Calculated properties

antiperovskite La3InN by DFT-r2SCAN => N(E) within ~0.2 eV of EF 0.426 states/eV per atom
RuCo (P3m1) by DFT-PBEsol => formation enthalpy 0.13 eV atom⁻¹